First-principles data

With r2SCAN, we obtain for SrYb4Si5O17 [P21/m] a magnetization M of 0.00 μ_B/atom.

With r2SCAN, we obtain for IrNiS$_{4}$ [#14] a magnetization M of 0.00 μ_B/atom.

With r2SCAN+U, we obtain for Cs6Cr2O7 [P21/c] a magnetization M of 0.00 μ_B/atom.

With r2SCAN+rVV10, we obtain for CuCeCaSe$_{3}$ [#63] a magnetization M of 0.00 μ_B/atom.

Calculations on Sr2Ni5Cu5 [Pmmm] with r2SCAN yield a magnetization M of 0.05 μ_B/atom.

Calculations on Zr2Fe3Co [R-3m] with r2SCAN yield a magnetization M of 1.17 μ_B/atom.

Calculations on RuCsS$_{2}$ [#12] with r2SCAN+rVV10 yield a magnetization M of 0.00 μ_B/atom.

With r2SCAN+U, we obtain for ULiK$_{2}$Br$_{6}$ [#225] a magnetization M of 0.30 μ_B/atom.